Formula & Symmetry & Theory & Highest polar longitudinal frequency [cm-1] \\
\hline
orthorhombic N2 O6 Sr1 & Fdd2 & r²SCAN & 1546 \\